[hybrid DFT (HSE06)] h-BN (space group P63/mmc), O on N's site next to interstitial H, at the measured lattice, charge +1, spin 1/2, about Cs symmetry, nucleus: B with 3 N at 1.43 to 1.45 Å, 2.97 Å from the atom with the most spin, mean of 2 alike (remark: in a test radical the isotropic part was over 25% off the all-electron value): smallest-magnitude principal value of the ¹¹B hyperfine tensor = -2.45 MHz, ¹¹B principal hyperfine component A2 (intermediate in magnitude) = -3.70 MHz, principal ¹¹B hyperfine coupling constant with the largest absolute value = -5.70 MHz, part of the ¹¹B hyperfine constant a_iso due to core-electron spin polarization = -0.42 MHz